- amorphous In-Ga-Zn oxide (In:Ga:Zn = 2:1:2), In atom (neighbours O at 2.06, 2.13, 2.16, 2.17 and 2.25 Å; nearest metal Zn at 3.05 Å; 5.23 Å from the defect) at an O vacancy holding one H (charge 0; as H on metal; the missing O was bonded to 2 Ga and 1 Zn; nearest metals Ga at 1.7 Å, Zn at 1.9 Å, Ga at 2.3 Å, Zn at 3.0 Å and In at 3.4 Å): HSE06 on r2SCAN geometries (remark: not checked against measurements; a learned potential made the glass; it may ionize in a larger cell; this method's Ga and In couplings were 30 to 70% too small in two measured radicals; the isotropic part lacks core polarization; this form is never the stable one in HSE06) isotropic ¹¹⁵In HFCC 171 MHz, A_min(¹¹⁵In) (hyperfine principal value of smallest magnitude) 170 MHz, intermediate-magnitude principal value of the ¹¹⁵In hyperfine tensor 170 MHz, largest-magnitude principal value of the ¹¹⁵In hyperfine tensor 172 MHz